DFT results

IrNi₃(110) surface (P4/mmm, #123), 11.0 Å film; DFT-LDA; electronic DOS in a window of about ±0.2 eV centered on the Fermi energy: 1.896 states/eV per atom; spin polarization near the Fermi level: -19.43 %; largest atomic spin magnetic moment: 0.474 μB
V5Al3 (I-4m2), (100) surface, 7.4 Å film; HSEsol; electronic DOS in a window of about ±0.2 eV centered on the Fermi energy: 0.488 states/eV per atom
Ta₂Te₃ (C2/m, #12), sheet, 2 layers; GGA-PBEsol; electronic DOS in a window of about ±0.2 eV centered on the Fermi energy: 0.408 states/eV per atom
PdV₂Te₆ (C2/m, #12), sheet, 2 layers; rVV10; electronic DOS in a window of about ±0.2 eV centered on the Fermi energy: 0.696 states/eV per atom; spin polarization near the Fermi level: 28.58 %; largest atomic spin magnetic moment: 1.364 μB
La₂Ni₂Ga (Cmmm, #65); rMS-RPBEl; electronic DOS in a window of about ±0.2 eV centered on the Fermi energy: 0.699 states/eV per atom
ZrAuIn (P63mc), (11-20) surface, 4.6 Å film; HSE; electronic DOS in a window of about ±0.2 eV centered on the Fermi energy: 0.684 states/eV per atom
ZrCu2In (Fm-3m), (110) surface, 4.5 Å film; SG4; electronic DOS in a window of about ±0.2 eV centered on the Fermi energy: 0.737 states/eV per atom
Sc4SiSe3 (I4/mmm), (100) surface, 13.5 Å film; DFT-LDA; electronic DOS in a window of about ±0.2 eV centered on the Fermi energy: 0.476 states/eV per atom